compound, system, method, Wiberg bond order from Ti to the ligand's carbonyl O, Wiberg bond index (WBI) of the Ti–oxo bond, lowest Wiberg index between titanium and a hydroxo ligand, max. WBI(Ti–OH), lowest Ti–H2O bond order (Wiberg), WBI_max(Ti–OH₂)
[TiO(CH4N2O)(OH)2(H2O)2] species in an aqueous medium, "distorted octahedral, singlet, ligand bound by 1 carbonyl O; ligand, in any protonation state: urea", ωB97M-V/SMD//B3LYP-D4 with no outer waters, 0.34, 1.78, 0.76, 0.79, 0.12, 0.23